r2SCAN+D3(BJ) predicts that a free-standing 2D crystal of 1T-SnSSe (2-layer-thick film) (remark: doubtful) has an electron affinity χ of 5.53 eV.
LAK gives the (100) surface of GaAlSb₂ (gallium aluminum antimonide) (Pmn2₁) (film thickness 8.7 Å) an electron affinity χ of 3.70 eV.
r2SCAN meta-GGA gives the (010) surface of CaSn₂Te₃ (calcium tin telluride) (Immm) (film thickness 9.4 Å) an electron affinity χ of 3.51 eV.
r2SCAN+D3(BJ) gives the (11-20) surface of Ga2Al2NP3 (R3m) (9.2 Å film) an electron affinity χ of 3.97 eV.
HSE06 hybrid DFT gives the (110) surface of Ba₂Sn₃O₈ (barium tin oxide) (C2/m) (film thickness 5.7 Å) an electron affinity χ of 2.24 eV.
r2SCAN+D3(BJ)-ATM+SOC gives the (001) surface of KGaH₂ (potassium gallium hydride) (Cmcm) (film thickness 9.0 Å) an electron affinity χ of 2.28 eV.
r2SCAN+D3(BJ) gives a free-standing 2D crystal of HfSn₃S₄Se₄ (Cm) (1-layer) an electron affinity χ of 5.77 eV.
r2SCAN+rVV10 predicts that a sheet of ScSbSe2Te (Cm) (2 layers) (remark: doubtful) has an electron affinity χ of 4.54 eV.
DFT (PBEsol) predicts that the (010) surface of Ag2CdSiS3Te (Cm) (11.8 Å film) has an electron affinity χ of 4.29 eV.
r2SCAN meta-GGA predicts that the (11-20) surface of Na₃LaCl₆ (sodium lanthanum chloride) (R-3) (film thickness 10.5 Å) has an electron affinity χ of 2.93 eV.
HSE06 hybrid DFT predicts that the (010) surface of Sr2ScBiO6 (P21/c) (8.7 Å film) has an electron affinity χ of 4.20 eV.
rev-vdW-DF2 predicts that a sheet of CdCl2-type CoCl2 (R-3m) (2 layers) has an electron affinity χ of 6.27 eV.
DFT (PBEsol) predicts that an In₃GaAsSb₃(11-20) slab (R3m) (film thickness 11.2 Å) has an electron affinity χ of 4.13 eV.
HSE06 hybrid DFT gives the (11-20) surface of BeZn4S5 (R3m) (5.6 Å film) an electron affinity χ of 3.25 eV.
SCAN+rVV10 predicts that the (100) surface of FrNa2AsS4 (I-42m) (14.4 Å film) has an electron affinity χ of 3.48 eV.
HSE06 hybrid DFT gives the (0001) surface of CdO (cadmium oxide) (P6₃/mmc) (film thickness 9.5 Å) an electron affinity χ of 4.31 eV.
DFT (PBEsol) gives a Sr₃GeO(001) slab (Pnma) (film thickness 3.5 Å) an electron affinity χ of 2.54 eV.
r2SCAN meta-GGA predicts that the (010) surface of Zr₃TiO₈ (zirconium titanium oxide) (Cmmm) (film thickness 10.2 Å) has an electron affinity χ of 5.01 eV.
PBEsol+U+SOC predicts that the (010) surface of EuH₂ (europium(II) hydride) (Pnma) (film thickness 5.4 Å) has an electron affinity χ of 1.27 eV.
revTPSS predicts that the (100) surface of Ag2SiSe3 (Cmc21) (12.0 Å film) has an electron affinity χ of 4.07 eV.
r2SCAN meta-GGA predicts that the (11-20) surface of K₂CuCoH₆ (potassium copper cobalt hydride) (P-3m1) (film thickness 11.1 Å) has an electron affinity χ of 1.89 eV.
DFT-LDA gives the (11-20) surface of KTlI2 (R-3m) (7.4 Å film) an electron affinity χ of 2.78 eV.
HISS gives the (110) surface of CsVSe₃ (cesium vanadium selenide) (C222₁) (film thickness 6.5 Å) an electron affinity χ of 4.09 eV.
WC gives the (10-10) surface of Al3As2Sb (P63mc) (3.6 Å film) an electron affinity χ of 3.41 eV.